Calculated properties

## ε-indium(II) selenide in P-6m2, under uniaxial strain of +1% in the [11-20] direction
DFT (LDA) results
softest optical mode frequency at q = 0 (negative if unstable): 18.07 cm^-1

## hafnium germanide (Hf2Ge) in I4/mcm
hybrid DFT (HSE06) results
softest optical mode frequency at q = 0 (negative if unstable): 80.72 cm^-1

## Mg2SnGeAs4 in I-4, using the Cd2SnGeAs4 cell parameters
DFT-PBEsol results
softest optical mode frequency at q = 0 (negative if unstable): 61.61 cm^-1

## manganese zinc cobalt selenide (MnZn2CoSe4) in P-42m
hybrid DFT (HSE06) results
softest optical mode frequency at q = 0 (negative if unstable): 65.00 cm^-1